Computed values

According to HISS+SOC, the (100) surface of In2PSb (Ima2) (10.9 Å film) has an ionization energy of 5.2 eV.
According to r2SCAN+rVV10, an isolated sheet of AcPtI has an ionization energy of 5.0 eV.
According to rVV10, a (100) slab of Ag2Al2SSe3 (C2, no. 5) (5.4 Å slab) has an ionization energy of 6.1 eV.
According to HISS, a (001) film of AuBiO2 (about 12 Å thick (on the ordered crystal's own axes)) has an ionization energy of 5.5 eV.
At the HSE level, the (001) surface of MgRuO4 (P2/c) (5.0 Å film) shows an ionization energy of 6.9 eV.
According to BLYP, a (10-10) slab of Ca2H3Br (P-3m1, no. 164) (10.0 Å slab) has an ionization energy of 3.1 eV.
According to SCAN+rVV10, a (100) slab of Zn2TaN3 (Cmc2_1, no. 36) (14.6 Å slab) has an ionization energy of 5.7 eV.
At the BEEF-vdW level, a (010) slab of Ba2InPbP (P2_1/m, no. 11) (9.5 Å slab) shows an ionization energy of 3.4 eV.